DFT results

* (001) Mg3Pd4Ga surface (I4/mmm, No. 139), outermost layer a half layer of Mg, subsurface 2 Pd: DFT (r2SCAN) WF 2.99 eV
* (100) SrCa2In2Ge surface (Cmcm, No. 63), outermost layer SrCa2In2Ge, subsurface SrCa2In2Ge: DFT (r2SCAN) WF 3.11 eV
* polar orthorhombic HfO2, diffusion of interstitial sulfur, 2+ charge state: CCSD(T) embedded in RPA+ (remark: this method missed its lab check) Em along [0 0 1] 1.30 eV
* (11-1) Ba3Y2Cu2PtO10 surface (C2/m, No. 12), outermost layer O, subsurface BaCu: DFT (r2SCAN) local magnetic moment of the topmost Cu atoms 0.52 μB
* ilmenite-type ZnSiO3 (R-3), (10-11) surface, ending in O over Si: DFT (r2SCAN) energy of occupied surface states above the valence band maximum 0.20 eV, bulk CBM minus lowest unoccupied surface-state energy 0.50 eV, average surface stress (fxx + fyy)/2 (positive in tension) 1.2 N/m
* CoRu7 (P-6m2), (10-10) surface, ending in CoRu over 2 Ru and, on the other side, ending in 2 Ru over 2 Ru and 2 Ru: DFT (r2SCAN) mean E_surf 2.96 J/m2, directionally averaged mean tensile surface stress f 2.1 N/m
* GaN, carbon–manganese defect pair (C_N–Mn_Ga): hybrid DFT (HSE06) defect magnetic moment μ in the q = +1 state 2 μB, defect magnetic moment μ in the q = 0 state 3 μB, defect magnetic moment μ in the q = -1 state 4 μB, defect magnetic moment μ in the q = -2 state 5 μB
* (010) AgAlTeS surface (Cc, No. 9), outermost layer Ag, subsurface Te: r2SCAN+rVV10 γ_surf 0.49 J/m2
* Ag2CdSnSeS3 (Cm, No. 8), sulfur-on-selenium antisite (S_Se), in the growth that favours it most: r2SCAN+rVV10 with HSE06 band edges formation energy at the VBM for charge state 0 0.04 eV
* MnCoSi0.25Ge0.75 (Pnma), random alloy: DFT (r2SCAN) enthalpy of formation -0.28 eV per atom
* AgIn2PSe2 (I-4m2, No. 119), indium-on-silver antisite (In_Ag), in the growth that favours it most: r2SCAN+rVV10 with HSE06 band edges (remark: further charges may be stable) formation energy at the VBM for charge state +2 -0.76 eV, formation energy at the VBM for charge state +1 0.06 eV, formation energy at the VBM for charge state 0 0.91 eV
* (001) LiSr2Al(CN2)4 surface (C2/c, No. 15), outermost layer a half layer of N, subsurface C, from the bulk band edges: DFT (r2SCAN) E_vac − E_VBM 5.68 eV
* CoPdTe4 (C2/m): r2SCAN+rVV10 monolayer thickness t (top to bottom atomic plane) 2.99 Å, bulk interlayer spacing 5.31 Å, closest atomic contact between neighboring layers 3.39 Å
* YRu2P2 (I4/mmm), (101) surface, ending in P over Ru: DFT (r2SCAN) WF 4.89 eV
* (110) V3Sn surface (Pm-3n, No. 223), outermost layer a half layer of Sn, subsurface 2 V: DFT (r2SCAN) average surface stress (fxx + fyy)/2 (positive in tension) 2.6 N/m
* LuZn2 (Imma), (101) surface, ending in 2 Zn over Lu: DFT (r2SCAN) out-of-plane displacement of outer zinc atoms (positive away from the slab centre) 0.00 Å